compound; space group; theory; VRH shear modulus G [GPa]; Hill-averaged Young's modulus [GPa]; Voigt-Reuss-Hill Poisson ratio ν_VRH; aggregate compressional wave velocity VP [km s⁻¹]; transverse wave speed cT in a polycrystalline solid [km s⁻¹]; Debye temperature ΘD from the average sound velocity [K]
CaB₂S₄; Cccm; SevenNet-0 (machine-learned potential); 20.14; 51.86; 0.288; 5.201; 2.839; 359.5